We ran DFT (PBEsol) on the band of the Hf-O stretch of O bonded to Hf and Mo (mixed with the Hf-O stretch of OH bonded to three Hf; the lower in wavenumber of 2 such; one mode per cell) at the reacting site after the step O-H* + O-MoO2Cl* → (O)2MoO2* + HCl (earlier: MoO2Cl2 binds at O-H and loses Cl as HCl) on OH-covered monoclinic HfO2(-111) (2.3 terminal OH nm⁻², 2.3 bridging OH nm⁻²) (slab model with a cell area of 1.3 nm²) (remark: such values missed their lab check in r2SCAN+rVV10; other bonds also changed, which the equation doesn't show; the product may have lower forms; less sure, as it couples to atoms that were held) and found that its harmonic wavenumber is 442 cm-1.
We ran DFT (PBEsol) on the band of the bend of OH bonded to Si (mixed with the Si-O stretch of OH bonded to Si; motion of the slab's own bonds; 2 modes per cell) at the reacting site before the step O-H* + SiPh(OMe)3 → O-SiPh(OMe)2* + MeOH on α-cristobalite SiO2(101) surface with 4.9 single silanol groups per nm² (slab model with a cell area of 1.6 nm²) (remark: such values missed their lab check in r2SCAN+rVV10) and found that its harmonic wavenumber (intensity-weighted mean) is 992 cm-1.
When a loss peak (mostly the N-H stretch of hydrogen-bonded NH bonded to C and Si) in the infrared difference spectrum (after less before, reacting groups only, field normal to the surface, 20 cm-1 line width) of the step O-SiH2(NHtBu)* + H2O → O-SiH2(OH)* + tBuNH2 (earlier: SiH2(NHtBu)2 binds at O-H and loses NHtBu as tBuNH2) on amorphous InGaZnO4 slab bearing 6.9 OH per square nanometer of surface (slab model with a cell area of 1.2 nm²) is calculated with r2SCAN+rVV10 (remark: such values missed their lab check in r2SCAN+rVV10; one small patch, and a learned potential made the glass; the product may have lower forms), the harmonic wavenumber is 3323 cm-1.
When the band of the antisymmetric Ru-C stretch of CH bonded to two C and Ru (mixed with the skeletal bend at CH bonded to two C and Ru; the higher in wavenumber of 2 such; one mode per cell) at the reacting site after the step RuCp2 → C10H9Ru* + H* (RuCp2 dissociates at a C-H bond of a ring) on O/Ru(0001) at θ = 1/4 ML, hcp hollow sites, (2×2) (slab model with a cell area of 1.0 nm²) is calculated with r2SCAN+rVV10 (remark: such values missed their lab check in r2SCAN+rVV10; the product may have lower forms), the harmonic wavenumber is 463 cm-1 and the harmonic wavenumber with D in place of H is 444 cm-1.
We ran r2SCAN+rVV10 on the band of the N-H stretch of weakly hydrogen-bonded NH bonded to two Si (one mode per cell) at the reacting site after the step N-HfCl3* + N2H4 → N-HfCl2(NHNH2)* + HCl (earlier: HfCl4 binds at N-H and loses Cl as HCl) on β-Si3N4(0001) with NH2 and NH coverages of 6.0 and 6.0 nm⁻² (slab model with a cell area of 1.5 nm²) (remark: such values missed their lab check in r2SCAN+rVV10; the product may have lower forms) and found that its harmonic wavenumber is 3430 cm-1 and its harmonic wavenumber with D in place of H is 2506 cm-1.
We ran rev-vdW-DF2 on the band of the in-plane vibration of H bonded to three Mo (the lower in wavenumber of 2 such; one mode per cell) at the reacting site after the step SiHMe3 → SiMe3* + H* on Mo(110) (clean) (slab model with a cell area of 1.1 nm²) (remark: such values missed their lab check in r2SCAN+rVV10; the product may have lower forms) and found that its harmonic wavenumber is 750 cm-1.
We ran r2SCAN+rVV10 on the band of the C-H stretch of CH2 bonded to C and N (mixed with the symmetric C-H stretch of CH3 bonded to N; the lower in wavenumber of 2 such; 3 modes per cell) at the reacting site after the step Si-H* + Hf(NEtMe)4 → Si-Hf(NEtMe)3* + HNEtMe on (2×1)-reconstructed Si0.5Ge0.5(100) surface with each dimer atom capped by a single H (slab model with a cell area of 1.2 nm²) (remark: one random arrangement of the alloy; the product may have lower forms) and found that its harmonic wavenumber (intensity-weighted mean) is 2946 cm-1, its anharmonic wavenumber (Morse estimate) is 2813 cm-1 and its harmonic wavenumber with D in place of H is 2138 cm-1.
When the band of the antisymmetric C-H stretch of CH3 bonded to N (the 3rd highest in wavenumber of 3 such; 2 modes per cell) at the reacting site after the step Ti(NMe2)4 → Ti(NMe2)3* + NMe2* on Ir(111) (clean) (slab model with a cell area of 1.0 nm²) is calculated with r2SCAN+rVV10 (remark: such values missed their lab check in r2SCAN+rVV10; the product may have lower forms), the harmonic wavenumber (intensity-weighted mean) is 2957 cm-1, the anharmonic wavenumber (Morse estimate) is 2823 cm-1 and the harmonic wavenumber with D in place of H is 2190 cm-1.